First-principles data

## HfZrO4 (Pc), W on Hf's site, polar orthorhombic phase, Hf and Zr in alternate (001) planes, charge 0, spin 1, about C1 symmetry, nucleus: W with 7 O at 2.03 to 2.26 Å, part of the defect and with the most spin
hybrid DFT (HSE06) results
remark: transition-metal guests' couplings missed their lab check; much of the isotropic part may be the PAW potential's error; the PAW potential made test molecules' isotropic parts too large; the orbital term is left out, and may be large; the isotropic part lacks core polarization; in a test radical the isotropic part was over 25% off the all-electron value
isotropic hyperfine parameter a for ¹⁸³W: -182 MHz